Calculated properties

When alpha-NaOH (Cmcm) is calculated with r2SCAN+rVV10, the volumetric mass density is 2.18 g/cm3 and the decomposition energy (negative if stable) is 14 meV/atom. In experiments on it, the density is 2.03 g/cm³.
We ran r2SCAN meta-GGA on MgAgAs-type NiLuSb and found that its volumetric mass density is 9.79 g/cm3, its decomposition energy (negative if stable) is -149 meV/atom and its E_coh per atom is 4.80 eV atom⁻¹.
We ran vdW-DF3-opt2 on double perovskite BiNaCs2Cl6 and found that its volumetric mass density is 3.77 g/cm3 and its decomposition energy (negative if stable) is -7 meV/atom.
When SnNa2Cl6 (P-31m) is calculated with r2SCAN+rVV10, the volumetric mass density is 2.84 g/cm3, the decomposition energy (negative if stable) is 52 meV/atom and the E_coh per atom is 3.12 eV atom⁻¹.
When Mg2PbI6 (P-31m) is calculated with r2SCAN+rVV10, the volumetric mass density is 5.01 g/cm3, the decomposition energy (negative if stable) is 15 meV/atom and the E_coh per atom is 2.76 eV atom⁻¹.
When LaAl3Ge (P4/mmm) is calculated with DFT (PBE), the volumetric mass density is 4.61 g/cm3, the E_coh per atom is 4.03 eV atom⁻¹ and the total density of states (TDOS) at E_F is 0.48 per eV per atom.
We ran r2SCAN meta-GGA on Na5KO3 (P4/nmm) and found that its volumetric mass density is 2.55 g/cm3, its decomposition energy (negative if stable) is 3 meV/atom and its E_coh per atom is 2.96 eV atom⁻¹.
When CuGd (Cmcm) is calculated with r2SCAN meta-GGA, the volumetric mass density is 8.34 g/cm3, the decomposition energy (negative if stable) is -36 meV/atom, the E_coh per atom is 4.15 eV atom⁻¹ and the total density of states (TDOS) at E_F is 0.76 per eV per atom.
We ran r2SCAN+rVV10 on YCs3I6 (R-3) and found that its volumetric mass density is 3.95 g/cm3, its decomposition energy (negative if stable) is 57 meV/atom and its E_coh per atom is 3.24 eV atom⁻¹.
When Pt2BiSb (P-6m2) is calculated with r2SCAN meta-GGA, the volumetric mass density is 13.61 g/cm3, the decomposition energy (negative if stable) is 22 meV/atom, the E_coh per atom is 4.39 eV atom⁻¹ and the total density of states (TDOS) at E_F is 0.46 per eV per atom.
When CdTh(AsO4)2 (I-4) is calculated with r2SCAN+rVV10, the volumetric mass density is 7.07 g/cm3 and the E_coh per atom is 5.24 eV atom⁻¹. When Cd0.5Th0.5AsO4 (alloy, zircon, I41/amd) is measured, the density is 6.287 g/cm³ (X-ray density from lattice constants).
We ran r2SCAN meta-GGA on rock-salt VC (Fm-3m) and found that its volumetric mass density is 5.87 g/cm3, its decomposition energy (negative if stable) is 72 meV/atom, its E_coh per atom is 6.68 eV atom⁻¹ and its total density of states (TDOS) at E_F is 0.54 per eV per atom. Measurements on it find a density of 5.65 g/cm³ (NaCl type) and a cohesive energy of 7.315 eV per atom (NaCl type).
We ran r2SCAN meta-GGA on ScPt2Sn (Fm-3m) and found that its volumetric mass density is 12.97 g/cm3, its decomposition energy (negative if stable) is 97 meV/atom, its E_coh per atom is 5.57 eV atom⁻¹ and its total density of states (TDOS) at E_F is 0.47 per eV per atom.
When CoFeGeAs (P2_1/c) is calculated with r2SCAN meta-GGA, the volumetric mass density is 8.11 g/cm3, the decomposition energy (negative if stable) is 95 meV/atom, the E_coh per atom is 4.12 eV atom⁻¹ and the total density of states (TDOS) at E_F is 0.13 per eV per atom.
We ran optB86b-vdW on NbZrSe4 (P2/m) and found that its volumetric mass density is 5.99 g/cm3, its decomposition energy (negative if stable) is 45 meV/atom and its total density of states (TDOS) at E_F is 0.43 per eV per atom.
When Cs2NiCuAs2 (Pmc21) is calculated with r2SCAN meta-GGA, the volumetric mass density is 4.83 g/cm3, the E_coh per atom is 3.01 eV atom⁻¹ and the total density of states (TDOS) at E_F is 0.595 per eV per atom.
We ran r2SCAN meta-GGA on Pt2Pd2Te (Cmcm) and found that its volumetric mass density is 12.95 g/cm3, its E_coh per atom is 4.52 eV atom⁻¹ and its total density of states (TDOS) at E_F is 0.917 per eV per atom.
We ran r2SCAN meta-GGA on NiPrP2 (I-4m2) and found that its volumetric mass density is 6.05 g/cm3, its decomposition energy (negative if stable) is 41 meV/atom and its total density of states (TDOS) at E_F is 0.36 per eV per atom.
When ScSF (I4/m) is calculated with r2SCAN meta-GGA, the volumetric mass density is 2.99 g/cm3 and the E_coh per atom is 5.59 eV atom⁻¹.
When Bi2LaBa3 (Immm) is calculated with DFT (PBE), the volumetric mass density is 6.24 g/cm3, the decomposition energy (negative if stable) is 74 meV/atom, the E_coh per atom is 3.24 eV atom⁻¹ and the total density of states (TDOS) at E_F is 1.02 per eV per atom.
We ran r2SCAN meta-GGA on TcCuO4 (P-43m) and found that its volumetric mass density is 4.86 g/cm3, its decomposition energy (negative if stable) is 33 meV/atom and its E_coh per atom is 4.84 eV atom⁻¹.
We ran r2SCAN meta-GGA on Ga9Ir2 (Pc) and found that its volumetric mass density is 9.32 g/cm3, its decomposition energy (negative if stable) is -2 meV/atom, its E_coh per atom is 3.93 eV atom⁻¹ and its total density of states (TDOS) at E_F is 0.21 per eV per atom.
When Zn3Pd2Ir (Cmmm) is calculated with r2SCAN meta-GGA, the volumetric mass density is 12.11 g/cm3, the E_coh per atom is 3.79 eV atom⁻¹ and the total density of states (TDOS) at E_F is 0.16 per eV per atom.
We ran r2SCAN meta-GGA on SnZrCsF7 (P-1) and found that its volumetric mass density is 4.38 g/cm3 and its E_coh per atom is 4.96 eV atom⁻¹.